First-principles data

- an O vacancy near the interface of SiO2 on Si0.5Ge0.5(001) strained to Si, 5.7 Å into the amorphous SiO2 from interface 1, total charge 0, reaction: Si-Si + HF → Si-F + H-Si: r2SCAN+rVV10 + transition-state theory with a kT/h prefactor (remark: one path at one site in one model; the reactants have a lower arrangement; not checked against measurements) log10(k$_f$/s⁻¹) with zero-point energy correction at 125 °C -0.8, log10(k$_f$/s⁻¹) with zero-point energy correction at 400 °C 5.0